Calculated properties

[HSE06 hybrid DFT] S2Se2SiSn (C2): calculated VBM–CBM gap = 2.9 eV